{"compound": "methyl-terminated OSG (SiCOH) with Me/Si ≈ 0.33 (Si₃₀C₁₀O₅₅H₃₀ cell)", "system": "reaction Si-CH3 + H2 → Si-H + CH4 of one molecule with one Si-CH3 bond, post-reaction structure, single representative site, starting from Si-C length 1.83 Å, attacked Si coordination 3 O + 1 C, leaving C coordination 3 H + 1 Si, angles at C of 110, 111 and 112 deg to the bond", "method": "r²SCAN+rVV10", "remark": "the glass is a bond-switching model", "distance between the attacked Si and the attacking H of the molecule [angstrom]": 1.46}
{"compound": "osmium", "space_group": "P6₃/mmc", "system": "free-standing 2.12 nm diameter [2-1-10] nanowire, 69-atom repeat unit, axial transport at 300 K", "method": "PBEsol on rescaled r²SCAN geometries", "remark": "not checked against measurements; the k-mesh may miscount a channel", "ballistic quantum conductance at ΔE_F = -0.2 eV [G₀]": 54.1, "ballistic quantum conductance at ΔE_F = -0.1 eV [G₀]": 55.2, "ballistic quantum conductance at ΔE_F = +0.1 eV [G₀]": 55.4, "ballistic quantum conductance at ΔE_F = +0.2 eV [G₀]": 56.0}